| compound | space group | theory | remark | formation energy [eV per atom] |
|---|---|---|---|---|
| intermetallic AgCuIn | I4mm | SCAN | doubtful: it includes the strain energy of another functional's geometry | 0.05 |